DFT results

DFT-PBEsol predicts that the band of the bend of OH bonded to Hf and Si (one mode per cell) at the reacting site before the step O-HfI3* + H2S → O-HfI2(SH)* + HI (earlier: HfI4 binds at O-H and loses I as HI) on α-cristobalite SiO2(101) slab bearing 4.9 single silanols (≡Si-OH) per square nanometer of surface (1.6 nm² supercell) (remark: not checked against measurements; rough, from few k-points) has an IR intensity per cell summed over both in-plane directions of 88 km/mol.